{"compound": "low quartz (silicon(IV) oxide)", "system": "carbon on the oxygen site adjacent to phosphorus on the silicon site, net spin 1 μB at charge 0 and 0 μB at charge -1", "method": "HISS + one-dimensional multiphonon theory with HSE06 coupling", "remark": "depends on where the coupling is taken; such values missed their lab check badly, and real capture can be far faster", "direct multiphonon capture cross-section at 300 K (electron capture at charge 0) [cm²]": 2.4e-20}
{"compound": "α-gallium mononitride", "system": "phosphorus on the nitrogen site adjacent to hydrogen at an interstitial site, net spin 1 μB at charge 0 and 0 μB at charge -1, in a metastable form at charge -1", "method": "DD-r²SCAN + one-dimensional multiphonon theory with HSE06 coupling", "remark": "one charge is never the lowest (negative U); other routes probably dominate; depends on where the coupling is taken; such values missed their lab check badly, and real capture can be far faster", "direct multiphonon capture cross-section at 300 K (hole capture at charge -1) [cm²]": 3.9e-22}
{"compound": "tetragonal germanium(IV) oxide", "system": "silver on the germanium site, net spin 1 μB at charge 0 and 2 μB at charge -1", "method": "HISS + one-dimensional multiphonon theory with HSE06 coupling", "remark": "from an extrapolated curve; other routes probably dominate; depends on where the coupling is taken; such values missed their lab check badly, and real capture can be far faster", "direct multiphonon capture cross-section at 300 K (hole capture at charge -1) [cm²]": 1.8e-19}
{"compound": "wurtzite ZnO", "space_group": "P63mc", "system": "vacancy of Zn next to interstitial H, net spin 2 μB at charge +1 and 1 μB at charge 0", "method": "DD-r²SCAN + one-dimensional multiphonon theory with HSE06 coupling", "remark": "the carrier changes its orbital on the way; from an extrapolated curve; other routes probably dominate; such values missed their lab check badly, and real capture can be far faster", "direct multiphonon capture cross-section at 300 K (electron capture at charge +1) [cm²]": 1.8e-22}
{"compound": "m-hafnium(IV) oxide", "system": "scandium on the hafnium site adjacent to copper at an interstitial site, net spin 0 μB at charge 0 and 1 μB at charge -1, in a metastable form at charge 0", "method": "DD-r²SCAN + one-dimensional multiphonon theory with HSE06 coupling", "remark": "one charge is never the lowest (negative U); from an extrapolated curve; near or past the s-wave limit, so it only shows fast capture; such values missed their lab check badly, and real capture can be far faster", "direct multiphonon capture cross-section at 300 K (electron capture at charge 0) [cm²]": 4.7e-14}
{"compound": "anatase titanium(IV) oxide", "system": "magnesium on the titanium site, net spin 1 μB at charge -1 and 0 μB at charge -2", "method": "DD-r²SCAN + one-dimensional multiphonon theory with HSE06 coupling", "remark": "one charge is never the lowest (negative U); the host also self-traps holes; from an extrapolated curve; near or past the s-wave limit, so it only shows fast capture; such values missed their lab check badly, and real capture can be far faster", "direct multiphonon capture cross-section at 300 K (hole capture at charge -2) [cm²]": 9.3e-14}
{"compound": "monoclinic zirconium(IV) oxide", "space_group": "P21/c", "system": "carbon at an interstitial site, net spin 1 μB at charge -1 and 0 μB at charge -2, in a metastable form at charge -1", "method": "DD-r²SCAN + one-dimensional multiphonon theory with HSE06 coupling", "remark": "one charge is never the lowest (negative U); depends on where the coupling is taken; such values missed their lab check badly, and real capture can be far faster", "direct multiphonon capture cross-section at 300 K (electron capture at charge -1) [cm²]": 5e-20}
{"compound": "rutile tin(IV) oxide", "system": "magnesium on the tin site, net spin 2 μB at charge 0 and 1 μB at charge -1", "method": "HSE06 + one-dimensional multiphonon theory", "remark": "the carrier changes its orbital on the way; from an extrapolated curve; other routes probably dominate; such values missed their lab check badly, and real capture can be far faster", "direct multiphonon capture cross-section at 300 K (electron capture at charge 0) [cm²]": 7.7e-21, "direct multiphonon capture cross-section at 150 K (electron capture at charge 0) [cm²]": 4.4e-21, "direct multiphonon capture cross-section at 450 K (electron capture at charge 0) [cm²]": 1.1e-20, "direct multiphonon capture coefficient at 300 K (electron capture at charge 0) [cm³/s]": 1.9e-13, "activation energy of the capture cross-section near 300 K (electron capture at charge 0) [eV]": 0.02}
{"compound": "diamond cubic elemental silicon", "space_group": "Fd-3m", "system": "substitutional antimony adjacent to substitutional tellurium, net spin 0 μB at charge +1 and 1 μB at charge 0", "method": "HISS + one-dimensional multiphonon theory with HSE06 coupling", "remark": "it has rearranged away from the named sites; depends on the cell's size; from an extrapolated curve; near or past the s-wave limit, so it only shows fast capture; such values missed their lab check badly, and real capture can be far faster", "direct multiphonon capture cross-section at 300 K (electron capture at charge +1) [cm²]": 2.8e-13}
{"compound": "bixbyite In2O3", "space_group": "Ia-3", "system": "Te on O's site, net spin 0 μB at charge +4 and 1 μB at charge +3", "method": "HISS + one-dimensional multiphonon theory with HSE06 coupling", "remark": "it has rearranged away from the named sites; one charge is never the lowest (negative U); from an extrapolated curve; near or past the s-wave limit, so it only shows fast capture; such values missed their lab check badly, and real capture can be far faster", "direct multiphonon capture cross-section at 300 K (electron capture at charge +4) [cm²]": 2.6e-13}
{"compound": "zincblende indium monophosphide", "system": "antisite indium on the phosphorus sublattice, net spin 2 μB at charge 0 and 1 μB at charge -1", "method": "HSE06 + one-dimensional multiphonon theory", "remark": "from an extrapolated curve; other routes probably dominate; such values missed their lab check badly, and real capture can be far faster", "direct multiphonon capture cross-section at 300 K (electron capture at charge 0) [cm²]": 4e-19, "direct multiphonon capture cross-section at 150 K (electron capture at charge 0) [cm²]": 5.8e-19, "direct multiphonon capture cross-section at 450 K (electron capture at charge 0) [cm²]": 3e-19, "direct multiphonon capture coefficient at 300 K (electron capture at charge 0) [cm³/s]": 1.7e-11, "activation energy of the capture cross-section near 300 K (electron capture at charge 0) [eV]": -0.02, "direct multiphonon capture cross-section at 300 K (hole capture at charge -1) [cm²]": 5.4e-22}
{"compound": "theta-aluminum(III) oxide", "system": "hydrogen at an interstitial site, net spin 0 μB at charge +1 and 1 μB at charge 0", "method": "DD-r²SCAN + one-dimensional multiphonon theory with HSE06 coupling", "remark": "one charge is never the lowest (negative U); such values missed their lab check badly, and real capture can be far faster", "direct multiphonon capture cross-section at 300 K (hole capture at charge 0) [cm²]": 1.3e-18}
{"compound": "β-trisilicon tetranitride", "system": "aluminum on the silicon site adjacent to oxygen on the nitrogen site, on the N site with 3 Si neighbours at a mean 1.73 Å, net spin 1 μB at charge -1 and 0 μB at charge -2", "method": "HISS + one-dimensional multiphonon theory with HSE06 coupling", "remark": "one charge is never the lowest (negative U); the pair isn't bound at some charges; such values missed their lab check badly, and real capture can be far faster", "direct multiphonon capture cross-section at 300 K (electron capture at charge -1) [cm²]": 8.4e-19}
{"compound": "tetragonal hafnium(IV) silicate (HfSiO4)", "space_group": "I41/amd", "system": "fluorine on the oxygen site, net spin 1 μB at charge 0 and 0 μB at charge -1", "method": "HISS + one-dimensional multiphonon theory with HSE06 coupling", "remark": "one charge is never the lowest (negative U); near or past the s-wave limit, so it only shows fast capture; such values missed their lab check badly, and real capture can be far faster", "direct multiphonon capture cross-section at 300 K (electron capture at charge 0) [cm²]": 3e-15}
{"compound": "h-BN", "space_group": "P63/mmc", "system": "interstitial H, net spin 0 μB at charge +1 and 1 μB at charge 0", "method": "HSE06 + one-dimensional multiphonon theory", "remark": "one charge is never the lowest (negative U); the carrier changes its orbital on the way; such values missed their lab check badly, and real capture can be far faster", "direct multiphonon capture cross-section at 300 K (hole capture at charge 0) [cm²]": 5.8e-18, "direct multiphonon capture cross-section at 150 K (hole capture at charge 0) [cm²]": 7.3e-18, "direct multiphonon capture cross-section at 450 K (hole capture at charge 0) [cm²]": 5.8e-18, "direct multiphonon capture coefficient at 300 K (hole capture at charge 0) [cm³/s]": 4.4e-11, "activation energy of the capture cross-section near 300 K (hole capture at charge 0) [eV]": 0.00}
{"compound": "cubic Y2O3", "space_group": "Ia-3", "system": "Mn on Y's site, on the Y site with 6 O neighbours at a mean 2.28 Å, net spin 3 μB at charge +1 and 4 μB at charge 0", "method": "HSE06 + one-dimensional multiphonon theory", "remark": "the host also self-traps holes; such values missed their lab check badly, and real capture can be far faster", "direct multiphonon capture cross-section at 300 K (hole capture at charge 0) [cm²]": 1.6e-16, "direct multiphonon capture cross-section at 150 K (hole capture at charge 0) [cm²]": 1.6e-16, "direct multiphonon capture cross-section at 450 K (hole capture at charge 0) [cm²]": 1.7e-16, "direct multiphonon capture coefficient at 300 K (hole capture at charge 0) [cm³/s]": 1.1e-09, "activation energy of the capture cross-section near 300 K (hole capture at charge 0) [eV]": 0.00}